Calculated properties

When Ca on Al's site next to N on O's site in alpha-Al2O3 (R-3c) (in its lowest form at each charge) is calculated with DD-r2SCAN (remark: the supercell may bias an open shell's anisotropy; not checked against measurements), the lowest principal elastic dipole moment at charge -1 and EF = Ev (positive sign: defect expands the lattice) is 14.4 eV, the middle eigenvalue of the elastic dipole tensor, charge state -1, EF at the valence band maximum (positive for lattice expansion) is 31.6 eV and the P1 in the -1 charge state for EF = Ev (elastic dipole principal values ordered P1 ≥ P2 ≥ P3, positive for dilatation of the crystal) is 32.5 eV.

When F2 on the unhydroxylated, clean rutile SnO2(110) slab (coverage 0.78 per nm², reacted: split into 2 × F (on Sn), 1 F-F bond opened) is calculated with RPBE-D3//r2SCAN+rVV10 (remark: not checked against measurements; depends on the slab's thickness), the adsorption energy of the reacted state relative to the gas-phase molecule (negative if exothermic) is -3.75 eV.

When the ligand exchange [Pt(OH)4(H2O)2] + C2H5NO2 → [Pt(C2H4NO2)(OH)3(H2O)] + 2 H2O in water (ligand, in any protonation state: glycinate) is calculated with ωB97M-V/SMD//B3LYP-D4 with no outer waters (remark: not checked against measurements, and ωB97M-V/SMD's mean absolute error on binding constants is 9.3 log units), the log_10 K (25 °C) is 16.8 and the ΔG°_rxn(25 °C) is -95.7 kJ/mol.

When In1 Pd2 (Pnma, No. 62) (monocrystalline, zero surface specularity, mean over crystallographic orientations) is calculated with PBEsol + a Boltzmann size-effect model (remark: not checked against measurements; its bulk resistivity comes from a calculation that missed its lab check), the resistivity of a 5 nm wide square wire at 295 K is 47.0 uOhm cm, the resistivity of a 10 nm wide square wire at 295 K is 30.7 uOhm cm, the resistivity of a 20 nm wide square wire at 295 K is 22.3 uOhm cm and the resistivity of a 50 nm wide square wire at 295 K is 17.3 uOhm cm.

When a Sb_{Ti} center in C1 N1 Ti2 (I4_1/amd, No. 141) (ordered phase of the alloy) is calculated with RPBE on r2SCAN geometries (remark: not checked against measurements), the heat of solution of antimony (references: bulk Sb and bulk Ti) is 7.17 eV.

When the pre-reactive complex in the gas-phase reaction of InCl3 with (CH3)2NNH2 forming In(CH3N(CH3)NH)Cl2 and HCl (spin multiplicity 1) is calculated with ωB97X-D3(BJ), the hydrogen–chlorine distance for the bond that the reaction forms is 2.91 Å and the Mayer bond order (MBO) of the H–Cl bond created during the reaction is 0.03.

We ran LAK on r2SCAN+rVV10 geometries on HfS2 (P-3m1) with Nb on 4.17% of the Hf sites (6.2×10²⁰ cm⁻³) (bulk layered crystal, periodic array of neutral dopants, at the undoped r2SCAN+rVV10 lattice, site symmetry 2/m, no spin-orbit coupling) (remark: not checked against measurements; another form is close in energy, and other methods may prefer it) and found that its mean position of the minority-spin Nb d resonance in the conduction band with respect to the valence band top is 1.66 eV, its minimum energy of the minority-spin Nb d band within the conduction band, measured from the valence-band edge is 1.50 eV, its upper edge of the minority-spin niobium d level in the conduction band above the valence-band maximum is 1.74 eV, its occupancy of the minority-spin Nb d level in the conduction band is 0.0 % and its percentage of the minority-spin Nb d level in the conduction band residing on the Nb atom is 44 %.

We ran harmonic transition-state theory on RPBE//rev-vdW-DF2 on the step in which adsorbed CH2CHC and adsorbed O react to give adsorbed CHCHC and adsorbed OH on Pt(111) and found that its lg(kf/s⁻¹) at 200 °C, site-normalised, unit coverages is -0.8, its lg(kf/s⁻¹) at 300 °C, site-normalised, unit coverages is 1.6, its lg(kf/s⁻¹) at 400 °C, site-normalised, unit coverages is 3.3 and its 300 °C reverse rate constant per site at unit coverages, log10(k/s⁻¹) is 4.7.